OsAl (space group Pm-3m), dissolved Pd, rich limits set by the pure elements or spontaneous vacancies, ignoring other compounds / PBEsol on r2SCAN geometries (remark: the same calculation in r2SCAN missed its lab check; this route is in doubt) / equilibrium activation energy for diffusion by the Os vacancy mechanism, relative to its most stable site (Os-rich limit): 4.33 eV / Q (V_Al mechanism, equilibrium, Os-rich, from the most stable site): 8.48 eV / Q (V_Os mechanism, equilibrium, Al-rich, from the most stable site): 3.62 eV / equilibrium activation energy for diffusion by the Al vacancy mechanism, relative to its most stable site (Al-rich limit): 10.60 eV